DFT results

* GaB$_4$As$_4$Sb (Imm2, No. 44): HSE06 hybrid DFT calculated E$_g$ 0.72 eV
* ScZrBi (P4/nmm, No. 129): MACE-MPA-0 (machine-learned potential) min. optical phonon freq. at Γ (imag. as negative) 57.71 cm-1
* RbIn$_2$TlSe$_4$ (P$\bar{6}$m2, No. 187), +2% biaxial strain in the (10-10) plane, other dimensions held: r2SCAN meta-GGA (remark: without LO-TO splitting) maximum zone-center phonon frequency (no LO-TO splitting) 201 cm-1
* Ge$_2$Zn$_3$O$_5$ (Cm, No. 8): DFT-LDA (remark: doubtful: it includes the strain energy of another functional's geometry) E$_{form}$ -1.46 eV atom⁻¹
* Ti$_3$GaC (Cmcm, No. 63), -2.4% uniaxial strain along [001]: MACE-MPA-0 (machine-learned potential) (remark: without LO-TO splitting) maximum zone-center phonon frequency (no LO-TO splitting) 513 cm-1
* K$_5$AuO$_2$Se (P4/mmm, No. 123): mBJ CBM effective mass 1.16 m_0
* LaYV$_2$O$_8$ (I$\bar{4}$m2, No. 119), at 3 GPa: r2SCAN meta-GGA mean atomic volume 13.9 A^3/atom
* Al$_7$P$_4$Sb$_3$ (R3m, No. 160): DFT (PBEsol) mean atomic volume 23.9 A^3/atom
* Mg$_3$MoP$_4$ (Pmn2$_1$, No. 31), -1% uniaxial strain along [100]: r2SCAN meta-GGA elastic strain energy 0.334 meV per atom, applied uniaxial stress (σ > 0 for tension) -0.445 GPa
* NbCrN (P4/nmm, No. 129): DFT (PBEsol) electronic DOS in a window of about ±0.2 eV centered on the Fermi energy 0.378 states/eV per atom
* B$_3$As$_2$Sb (P3m1, No. 156): DFT-LDA calculated minimum direct energy gap 1.516 eV
* ordered Mo$_{0.25}$W$_{0.75}$ (Immm, No. 71), -1% biaxial strain in the (010) plane: HSE06 hybrid DFT calculated E$_g$ 0.00 eV
* ZrZn$_2$Ga (I4/mmm, No. 139): PET-OMAD-S (machine-learned potential) E$_{form}$ -0.25 eV atom⁻¹
* MgCd2S3 (P3m1), -2% biaxial strain in the (0001) plane: HISS calculated minimum direct energy gap 2.937 eV
* BiInSe$_2$ (R$\bar{3}$m, No. 166): r2SCAN meta-GGA bulk modulus K 37 GPa
* CeAg2In (Fm-3m, #225): DFT (PBEsol) E$_{form}$ -0.25 eV atom⁻¹